{"formula": "Li₄NbO₅", "sg": "C2/c", "xc": "DFT (HSE06)", "energy gap Eg of the HSE06 starting point for one-shot GW [eV]": 2.69}
{"formula": "GaO₆V₂", "sg": "Cm", "xc": "DFT (HSE06)", "energy gap Eg of the HSE06 starting point for one-shot GW [eV]": 1.87}